Crystal & Space group & Case & Method & Remark & Result \\
\hline
InGa$_{2}$Al$_{3}$P$_{6}$ & P31m, no. 157 & - & GFN1-xTB (tight binding) & - & atomic volume 22.4 Å^3/atom \\
ordered In$_{0.75}$Ga$_{0.25}$Se$_{0.75}$S$_{0.25}$ & P3m1, no. 156 & neutral Se antisite on the S site (Se$_\text{S}$), 32-atom cell, μ$_{i}$ = μ$_{i}$(pure element) & PBE+D3(BJ) & - & formation energy E$_{f}$ 0.23 eV \\
ordered InAl$_{0.5}$Ga$_{0.5}$O$_{3}$ & R3, no. 146 & - & PBEsol & - & average electronic part of the relative permittivity 4.440; orientationally averaged refractive index in the long-wavelength limit 2.107; n$_{e}$ − n$_{o}$ -0.061 \\
ordered In$_{0.5}$Ga$_{0.5}$Se$_{0.5}$Te$_{0.5}$ & C2, no. 5 & - & PBE & - & lowest ω$_{opt}$(Γ) (< 0 if imaginary) -37.45 cm^-1 \\
periclase (MgO) & - & substitutional In on the Mg site (In$_\text{Mg}$), 1 of 16 replaced & SevenNet-0 (machine-learned potential) & - & substitution energy E$_{sub}$ 4.94 eV \\
SnGe$_{2}$O$_{6}$ (001) surface & C2/c, no. 15 & 10.6 Å thin film & LDA & - & ionisation energy 7.50 eV \\
CuO (101) surface & P4$_{2}$/mmc, no. 131 & 10.3 Å thin film & PBE & - & surface energy σ 0.61 J/m2 \\
fluorite-type Al2Cu & Fm-3m & (110) surface, 6.1 Å film & PBEsol & doubtful: it includes the strain energy of another functional's geometry & surface energy σ 1.43 J/m2 \\
Na2S & - & (111) film, about 11 Å thick, with Li for the outermost Na & PBEsol & - & theoretical E$_{gap}$ 2.70 eV \\
VWTa$_{2}$Ge$_{2}$Si$_{6}$ & I4mm, no. 107 & - & MACE-MPA-0 (machine-learned potential) & - & B$_{0}$ 177 GPa \\
LiGa$_{3}$ & Pm-3m, no. 221 & substitutional Hf on the Li site (Hf$_\text{Li}$), 1 of 8 replaced & MS2 & doubtful: it includes the strain energy of another functional's geometry & substitution energy E$_{sub}$ -0.79 eV \\
HfMoN$_{2}$ (11-20) surface & P-6m2, no. 187 & 7.4 Å thin film & r²SCAN & - & electronic DOS in a window of about ±0.2 eV centered on the Fermi energy 0.635 states/eV per atom \\